Calculated properties

Ni4Pt3 [R-3m] was studied in r²SCAN, from the Fermi surface, where its average plasma frequency equals 6.52 eV.